First-principles data

With r²SCAN, we obtain for Ni₃In (P6₃/mmc, no. 194) a F_vib(50 K) of 32 meV per atom, a F_vib(100 K) of 29 meV per atom, a F_vib(200 K) of 12 meV per atom, a F_vib(298 K) of -16 meV per atom, a F_vib(600 K) of -145 meV per atom and a F_vib(1000 K) of -375 meV per atom.
With r²SCAN+rVV10, we obtain for Ga2CrS4 (P-1) a F_vib(50 K) of 41 meV per atom, a F_vib(100 K) of 38 meV per atom, a F_vib(200 K) of 23 meV per atom, a F_vib(298 K) of -2 meV per atom, a F_vib(600 K) of -119 meV per atom and a F_vib(1000 K) of -334 meV per atom.
Calculations on Mn23C6 (Fm-3m) with r²SCAN yield a F_vib(50 K) of 51 meV per atom, a F_vib(100 K) of 49 meV per atom, a F_vib(200 K) of 39 meV per atom, a F_vib(298 K) of 20 meV per atom, a F_vib(600 K) of -78 meV per atom and a F_vib(1000 K) of -265 meV per atom.
With r²SCAN, we obtain for Sr₆Ru₃O₁₄ (P3, no. 143) a F_vib(50 K) of 55 meV per atom, a F_vib(100 K) of 52 meV per atom, a F_vib(200 K) of 39 meV per atom, a F_vib(298 K) of 17 meV per atom, a F_vib(600 K) of -88 meV per atom and a F_vib(1000 K) of -284 meV per atom.
With r²SCAN, we obtain for bodieite (Bi₂(SO₄)(TeO₃)₂) a F_vib(50 K) of 68 meV per atom, a F_vib(100 K) of 65 meV per atom, a F_vib(200 K) of 51 meV per atom, a F_vib(298 K) of 30 meV per atom, a F_vib(600 K) of -72 meV per atom and a F_vib(1000 K) of -261 meV per atom.
With r²SCAN+U, we obtain for orthorhombic YFeO3 (Pnma) a F_vib(50 K) of 62 meV per atom, a F_vib(100 K) of 61 meV per atom, a F_vib(200 K) of 53 meV per atom, a F_vib(298 K) of 37 meV per atom, a F_vib(600 K) of -49 meV per atom and a F_vib(1000 K) of -219 meV per atom.
Calculations on PdCrO₂ delafossite with r²SCAN+U yield a F_vib(50 K) of 71 meV per atom, a F_vib(100 K) of 70 meV per atom, a F_vib(200 K) of 62 meV per atom, a F_vib(298 K) of 47 meV per atom, a F_vib(600 K) of -34 meV per atom and a F_vib(1000 K) of -197 meV per atom.
Calculations on InPSe₃S (P1, no. 1) with r²SCAN+rVV10 yield a F_vib(50 K) of 35 meV per atom, a F_vib(100 K) of 29 meV per atom, a F_vib(200 K) of 8 meV per atom, a F_vib(298 K) of -24 meV per atom, a F_vib(600 K) of -163 meV per atom and a F_vib(1000 K) of -406 meV per atom.